{"compound": "antifluorite rubidium sulfide", "space_group": "#225", "system": "-2% biaxial strain parallel to (001)", "method": "MACE-MPA-0 (machine-learned potential)", "E_strained − E_unstrained [meV atom⁻¹]": 3.767, "average in-plane stress (tensile positive) [GPa]": -0.778}
{"compound": "thallium bismuth sulfide", "space_group": "#166", "system": "-0.75% biaxial strain parallel to (0001)", "method": "PET-OMat-S (machine-learned potential)", "E_strained − E_unstrained [meV atom⁻¹]": 0.684, "average in-plane stress (tensile positive) [GPa]": -0.521}
{"compound": "Mg2GeO2Se2", "space_group": "#8", "system": "-4.5% strain applied along the [010] axis", "method": "PET-OMAD-S (machine-learned potential)", "E_strained − E_unstrained [meV atom⁻¹]": 9.209, "σ (uniaxial, tension positive) [GPa]": -3.116}
{"compound": "Cd2MgSSe2", "space_group": "#44", "system": "-3.6% biaxial strain parallel to (001)", "method": "PBE", "E_strained − E_unstrained [meV atom⁻¹]": 11.14, "average in-plane stress (tensile positive) [GPa]": -1.810}
{"compound": "ordered Mo0.25W0.75S2", "space_group": "#44", "system": "-0.8% biaxial strain parallel to (001)", "method": "MACE-MPA-0+D3(BJ) (machine-learned potential)", "E_strained − E_unstrained [meV atom⁻¹]": 1.247, "average in-plane stress (tensile positive) [GPa]": -1.436}
{"compound": "Co3Rh3ScP4", "space_group": "#6", "system": "-3.6% strain applied along the [010] axis", "method": "PET-OMat-S (machine-learned potential)", "E_strained − E_unstrained [meV atom⁻¹]": 9.521, "σ (uniaxial, tension positive) [GPa]": -6.596}
{"compound": "Al8BC5", "space_group": "#166", "system": "uniaxial ε_[0001] = +1.6%, ε_⊥ = 0", "method": "PET-OMat-S (machine-learned potential)", "E_strained − E_unstrained [meV atom⁻¹]": 3.005, "σ (uniaxial, tension positive) [GPa]": 4.964}
{"compound": "open-framework silicon (Si24)", "system": "+3% biaxial strain parallel to (100)", "method": "SevenNet-0 (machine-learned potential)", "E_strained − E_unstrained [meV atom⁻¹]": 14.97, "average in-plane stress (tensile positive) [GPa]": 3.517}
{"compound": "Sn2Au", "space_group": "#139", "system": "-1.2% biaxial strain parallel to (001)", "method": "PET-MAD-S 1.6 (machine-learned potential)", "E_strained − E_unstrained [meV atom⁻¹]": 1.331, "average in-plane stress (tensile positive) [GPa]": -0.777}
{"compound": "Mg2Zn5O7", "space_group": "R3m", "system": "+1% biaxial strain in the (10-10) plane", "method": "r²SCAN", "E_strained − E_unstrained [meV atom⁻¹]": 1.415, "average in-plane stress (tensile positive) [GPa]": 1.973}
{"compound": "ordered Mg0.75Zn0.25S", "space_group": "#221", "system": "-1.5% biaxial strain parallel to (001)", "method": "PBEsol", "E_strained − E_unstrained [meV atom⁻¹]": 4.762, "average in-plane stress (tensile positive) [GPa]": -2.849}
{"compound": "Mo2HfSrP6", "space_group": "#28", "system": "+1% biaxial strain parallel to (001)", "method": "PET-OMAD-S (machine-learned potential)", "E_strained − E_unstrained [meV atom⁻¹]": 2.353, "average in-plane stress (tensile positive) [GPa]": 2.174}